DFT results

r2SCAN molecular dynamics run on bare a-InGaZnO4 surface, one impact of a neutral 25 eV Ar atom, impinging along the normal, 0.1 Å off the middle of the widest gap between top atoms, lateral distances 1.13 Å to O sitting 1.8 Å below the top and 1.83 Å to Zn sitting 2.4 Å below the top, 0 K slab, depths referenced to the host's top atom (positive below, negative above) (remark: the total energy wasn't well conserved; one trajectory, not a mean; a learned potential made the glass) finished: kinetic energy of the projectile (at 43.9 fs) = 10.59 eV, kinetic energy of the projectile (at 53 fs) = 10.18 eV, kinetic energy of the projectile (at 74.9 fs) = 0.73 eV, kinetic energy of the projectile (at 110.2 fs) = 1.77 eV, kinetic energy of the projectile (at 193.8 fs) = 1.84 eV, kinetic energy of the projectile (at 298 fs) = 1.72 eV
r2SCAN molecular dynamics run on α-quartz SiO2(0001) slab carrying 9.7 geminal silanols per nm², onto which 2.8 HCl per nm² were placed, one impact of a neutral 25 eV Ar atom, incident normal to the surface, aimed at a point 0.1 Å from the highest Si atom, on a line 1.83 Å from H 1.2 Å above the top and 1.46 Å from H 0.7 Å above the top, slab at 0 K, at the time of maximum force acting on the projectile (remark: the total energy wasn't well conserved; one trajectory, not a mean) finished: kinetic energy of the projectile = 3.82 eV
r2SCAN molecular dynamics run on bare amorphous Al2O3, one impact of a neutral 25 eV Ar atom, incident along the normal, on a line that passes 0.79 Å from O 0.6 Å below the top and 0.88 Å from Al 1.2 Å below the top, slab at 0 K, depths below the host's highest atom, negative above it (remark: one trajectory, not a mean; a learned potential made the glass) finished: kinetic energy of the projectile (at 1.2 fs) = 25.02 eV, kinetic energy of the projectile (at 7.1 fs) = 24.86 eV, kinetic energy of the projectile (at 13.1 fs) = 23.38 eV, kinetic energy of the projectile (at 19.5 fs) = 16.38 eV, kinetic energy of the projectile (at 27.5 fs) = 4.54 eV, kinetic energy of the projectile (at 31 fs) = 1.76 eV
r2SCAN molecular dynamics run on Cl:Si0.5Ge0.5(100)-2×1 with one terminal Cl on each of the two atoms of every dimer, one impact of a neutral 15 eV Ar atom, incident along the surface normal, on a trajectory passing 0.53 Å from the Cl atom 2.0 Å above the top and 1.22 Å from the Ge atom at the top, substrate at 0 K, depth measured down from the topmost host atom, negative above it (remark: one trajectory, not a mean) finished: kinetic energy of the projectile (at 1.3 fs) = 15.01 eV, kinetic energy of the projectile (at 8.9 fs) = 14.94 eV, kinetic energy of the projectile (at 16.6 fs) = 14.08 eV, kinetic energy of the projectile (at 25 fs) = 9.02 eV, kinetic energy of the projectile (at 29.2 fs) = 5.08 eV, kinetic energy of the projectile (at 41.7 fs) = 2.10 eV
r2SCAN molecular dynamics run on initially bare W(110) after adding 7.1 Cl per nm², one impact of a neutral 25 eV Ar atom, incident along the normal, aimed at a point 0.1 Å from the highest atom, which is Cl, on a line that passes 0.08 Å from Cl 1.9 Å above the top and 1.30 Å from W 0.1 Å below the top, slab at 0 K, depths below the host's highest atom, negative above it (remark: one trajectory, not a mean) finished: kinetic energy of the projectile (at 78.7 fs) = 0.80 eV, kinetic energy of the projectile (at 104.5 fs) = 1.64 eV, kinetic energy of the projectile (at 125.9 fs) = 1.70 eV, kinetic energy of the projectile (at 148.3 fs) = 1.69 eV, kinetic energy of the projectile (at 170.6 fs) = 1.69 eV, kinetic energy of the projectile (at 192.9 fs) = 1.69 eV